| Formula | Space group | Case | Method | Remark | Result |
|---|---|---|---|---|---|
| Cu2V2O7 | Fdd2 | (010) slab, 5.1 Å film | MACE-MPA-0 (machine-learned potential) | not the ground state | specific surface energy 0.17 J m⁻² |
| Co2Hf3Ge4 | C2/m | substitutional Si impurity at the Ge site (3-fold site), 1 in 16 | HSE12 | doubtful: the cells may be in different spin or electronic states, so their differences needn't come from the stated change | near-Fermi-level density of states (DOS, window half-width ≈ 0.4 eV) 0.258 states/eV per atom; net μ_spin per cell 12.93 Bohr magnetons |